Simulation summary

| crystal | space group | functional | result |
|---|---|---|---|
| ZnAg3 | Cmmm | DFT (LDA) | density 10.50 g/cm³; mean distance to the nearest neighbour 2.765 Å; mean distance from the Zn site to its 12 nearest neighbours 2.792 Å |
| CSi$_3$ | R3m | DFT-r2SCAN | density 2.726 g/cm³; mean distance to the nearest neighbour 2.023 Å; lattice constant a 3.395 Å; lattice constant c 17.62 Å; mean distance from the C site to its 4 nearest neighbours 2.006 Å |